According to DFT-r2SCAN, tetragonal YPdAg2 [#139] has a D(E_F) of 0.32 per eV per atom.